DFT results

| crystal | space group | system | method | remark | orientationally averaged effective hole mass (harmonic average) [m₀] |
|---|---|---|---|---|---|
| GaCuSiO₄ | Cc, monoclinic | -0.5% isotropic strain within the (001) plane | r2SCAN+D4 | doubtful | 7.039 |